DFT results

When an O atom (bonded to 3 Hf at 2.02 to 2.20 Å; 2.4 Å from the defect's centre; 3.2 Å into the monoclinic HfO2(001) from the electrode's outer plane) at an O vacancy (0.9 Å outside the electrode's outer plane) in a stack of monoclinic HfO$_{2}$(001) sandwiched between TiN(111) electrodes is calculated with LAK ΔSCF on r²SCAN geometries (remark: atoms' shifts narrowly missed their lab check; one small model of the interface), the core-level O 1s binding-energy shift (relative to the same atom without the defect) is 0.08 eV.